Computed values

Crystal & Space group & Functional & Position of the lowest empty 4f level by r2SCAN+U [eV] & Position of the highest filled 4f level by r2SCAN+U [eV] \\
\hline
EuSi(BO3)2 & R-3 & r2SCAN+U, with Eu²⁺ and U = 5 eV & 13.3 & 2.7 \\
europium(II) bromide (EuBr2) & Pnma, orthorhombic & r2SCAN+U, with Eu²⁺ and U = 5 eV & 11.3 & 0.8 \\
Eu1 O6 Ta2 & Pnma, orthorhombic & r2SCAN+U, with Eu²⁺ and U = 5 eV & 13.6 & 2.8 \\
Eu1 N1 O2 P1 & Cmc2_1, orthorhombic & r2SCAN+U, with Eu²⁺ and U = 5 eV & 12.3 & 1.7 \\
B2 Eu1 F2 O3 & P2_1, monoclinic & r2SCAN+U, with Eu²⁺ and U = 5 eV & 13.6 & 2.8 \\
C2 Cd1 Eu1 O6 & R-3, rhombohedral & r2SCAN+U, with Eu²⁺ and U = 5 eV & 12.6 & 2.0 \\
Eu2 F3 I1 & P-3m1, trigonal & r2SCAN+U, with Eu²⁺ and U = 5 eV & 12.2 & 1.3 \\
EuSO4 & I-4 & r2SCAN+U, with Eu²⁺ and U = 5 eV & 13.3 & 2.3 \\